SevenNet-l3i5 (machine-learned potential) gives the (1 1 0) surface plane of RhPdZnGa in P4mm (6.4 Å film) a surface energy per unit area of 1.17 J/m2.
r2SCAN gives the (010) surface of CaPdNiAl5 in Imm2 (10.9 Å film) a surface energy per unit area of 1.42 J/m2.
MEAM (force field) predicts that the (11-20) surface of MnFeCoNi in P3m1 (4.9 Å film) has a surface energy per unit area of 1.95 J/m2.
PET-MAD-S 1.6 (machine-learned potential) predicts that the (0 1 0) surface plane of In3AlN2As2 in Cm (5.5 Å film) has a surface energy per unit area of 0.60 J/m2.
SevenNet-l3i5 (machine-learned potential) gives the (10-11) surface plane of CoAs2O6 in P-31m (12.1 Å film) (remark: not the ground state) a surface energy per unit area of 0.68 J/m2.
MACE-MPA-0 (machine-learned potential) predicts that the (110) surface of Sc5RhGa4 in P4/mmm (4.7 Å film) has a surface energy per unit area of 1.16 J/m2.
HSE06 predicts that the (1 0 0) surface plane of SrMgAg in P4/nmm (11.3 Å film) (remark: doubtful: it includes the strain energy of another functional's geometry) has a surface energy per unit area of 0.60 J/m2.
PET-MAD-S 1.6 (machine-learned potential) predicts that the (1 0 1) surface plane of Lu2MoO6 in I-42m (3.9 Å film) has a surface energy per unit area of 0.65 J/m2.
r2SCAN gives the (10-11) surface of Co5Ge3 in P63/mcm (9.3 Å film) a surface energy per unit area of 1.46 J/m2.
SOGGA gives the (1 0 0) surface plane of UFe2Si2 in I4/mmm (7.8 Å film) (remark: doubtful) a surface energy per unit area of 2.74 J/m2.
r²SCAN+SOC gives the (10-10) surface plane of PdWP2 in P63/mmc (11.8 Å film) (remark: doubtful: it includes the strain energy of another functional's geometry) a surface energy per unit area of 1.47 J/m2.
PET-OMat-S (machine-learned potential) predicts that the (11-20) surface plane of MgAlB4 in P6/mmm (6.1 Å film) has a surface energy per unit area of 2.35 J/m2.
r²SCAN+SOC predicts that the (1 0 0) surface plane of CsHg2GaSe4 in I222 (13.3 Å film) (remark: doubtful: it includes the strain energy of another functional's geometry) has a surface energy per unit area of 0.31 J/m2.
LDA predicts that the (10-10) surface plane of TiCu3Al2 in P63/mmc (7.1 Å film) (remark: doubtful: it includes the strain energy of another functional's geometry) has a surface energy per unit area of 2.13 J/m2.
r2SCAN predicts that the (10-10) surface of Sr2Ag6In in P-3m1 (15.9 Å film) has a surface energy per unit area of 0.69 J/m2.
r2SCAN predicts that the (11-20) surface plane of Y4SnC2Bi in P-6m2 (9.0 Å film) has a surface energy per unit area of 1.21 J/m2.
PBEsol predicts that the (1 0 0) surface plane of TaCoNi in I4mm (7.8 Å film) has a surface energy per unit area of 2.98 J/m2.
HISS+SOC predicts that the (1 1 0) surface plane of Cs5HBr4 in I4/mmm (10.7 Å film) (remark: doubtful: it includes the strain energy of another functional's geometry) has a surface energy per unit area of 0.07 J/m2.
LDA gives the (0 1 0) surface plane of InGa3AlP5 in Cm (5.9 Å film) (remark: doubtful: it includes the strain energy of another functional's geometry) a surface energy per unit area of 1.01 J/m2.
r2SCAN gives the (0 1 0) surface plane of Y6CSe5 in C2/m (11.9 Å film) a surface energy per unit area of 0.88 J/m2.
PBEsol predicts that the (100) surface of LaAu2In2 in I4/mmm (8.7 Å film) has a surface energy per unit area of 0.97 J/m2.
HISS gives the (1 1 0) surface plane of Co3Pt4Cu in P4/mmm (5.7 Å film) (remark: doubtful: it includes the strain energy of another functional's geometry) a surface energy per unit area of 1.90 J/m2.
PBEsol predicts that the (0 1 0) surface plane of MgCd3S2Te2 in Cm (8.7 Å film) has a surface energy per unit area of 0.34 J/m2.
SevenNet-l3i5+D3(BJ) (machine-learned potential) gives the (1 0 0) surface plane of orthorhombic inverse perovskite Sr3SiO (14.1 Å film) a surface energy per unit area of 0.56 J/m2.